amorphous InGaZnO4 of low density (4.75 g/cm³), In atom (neighbours O at 2.13, 2.15, 2.24 and 2.26 Å; H at 1.86 Å; nearest metal Zn at 3.11 Å; 1.86 Å from the defect) at interstitial H (charge -1; as H on metal; nearest metals In at 1.9 Å, Zn at 1.9 Å, In at 2.3 Å, Ga at 3.1 Å and In at 3.3 Å) by HSE06 on r2SCAN geometries (remark: such values missed their lab check, which had only other elements; a learned potential made the glass; usually not the lowest form at this charge; includes a lasting rearrangement of the glass; the sign means little, as η is near 1) => ¹¹⁵In quadrupole coupling C_Q (eQV_zz/h) 222 MHz, electric-field-gradient (EFG) asymmetry η 0.92